Within DFT (r2SCAN), tetragonal TiHf₂Hg (#123) (on the lattice of MgHf2Ti) is found to have an average nearest-neighbor distance ⟨dNN⟩ of 3.012 Å and an avg. NN distance at the Hg site (12 neighbors) of 3.173 Å.